Simulation summary

* Ca4ClF7 (Pm): WC (remark: doubtful: the cell and its end members may not have kept one structure) energy of mixing ΔE_mix (reference states: CaF2 and CaCl2, both in space group Pnma) 71.46 meV atom⁻¹